Computed values

* RbLaTl₂Br₆ (space group R3, no. 146): G0W0+BSE (remark: doubtful) binding energy of the lowest Q = 0 exciton 1.169 eV, energy of the first bright exciton 5.216 eV, 589 nm refractive index with excitonic contributions included 1.847